DFT results

[r2SCAN, of the electrons alone, at long wavelengths] K₂Te₂ (space group P6̄2m, hexagonal): birefringence Δn = 0.824, optical index n = 2.089
[r2SCAN, of the electrons alone] RbInTe₂ (space group I4/mcm, tetragonal): birefringence Δn = 0.431, optical index n = 2.537
[r2SCAN, of the electrons alone] tetragonal CsPbBr₃: birefringence Δn = 0.072, optical index n = 2.029
[r2SCAN, of the electrons alone, at long wavelengths] rosiaite-type CaSb₂O₆: birefringence Δn = 0.178, optical index n = 1.836